Calculations on AuPd2In (P-3m1, no. 164) with PBEsol yield an electronic DOS in a window of about ±0.2 eV centered on the Fermi energy of 0.443 states/eV per atom, an isotropic shear modulus μ (Hill approximation) of 32.37 GPa, a VRH-averaged elastic modulus E of 90.42 GPa, a C11 of 153.9 GPa, a C12 of 124.2 GPa and a C13 of 133.8 GPa. With PBEsol, we obtain for ordered Mg0.75Zn0.25S (P-43m, no. 215) a crystallographic density D_x of 2.552 g cm⁻³, an average nearest-neighbor distance ⟨d_NN⟩ of 2.380 angstrom, a unit cell dimension a of 5.577 angstrom, an average distance from Zn to its 4 nearest neighbors of 2.346 angstrom and an average distance from Mg to its 4 nearest neighbors of 2.439 angstrom. With r2SCAN, we obtain for α-germanium telluride (R3m, no. 160) ((0001) biaxial strain, ε = -1%) a wavenumber of the lowest-lying optical phonon at the Brillouin zone centre (negative if imaginary) of 114.7 1/cm. Experimentally, ZnS (phase not stated) has a hole mobility of 10 cm²/(V s) (300 K, high-purity) and a hole mobility of 10 cm²/(V s) (300 K, high purity). Experimentally, ZnS (sphalerite, F-43m) has an electron mobility of 180 cm²/(V s) (298 K). Experimentally, ZnS (wurtzite, P63mc) has an electron mobility of 165 cm²/(V s) (along c, drift mobility). Experimentally, ZnS (α, wurtzite, P63mc) has an electron mobility of 165 cm²/(V s) (in the basal plane). Experimentally, ZnS (β, zincblende, F-43m) has a hole mobility of 10 cm²/(V s). With PBEsol on HSE06 bands with spin–orbit coupling, we obtain for wurtzite ZnS (P63mc) a direction-averaged μ_e at 300 K of 455.8 cm²/Vs, an ab-plane electron mobility μ_e at T = 300 K of 449.5 cm²/Vs, a c-axis electron mobility μ_n (300 K) of 468.2 cm²/Vs, a directionally averaged hole mobility at 300 K of 41.00 cm²/Vs, an in-plane (ab) hole mobility at 300 K of 46.17 cm²/Vs and a μ_h,c (300 K) of 30.66 cm²/Vs.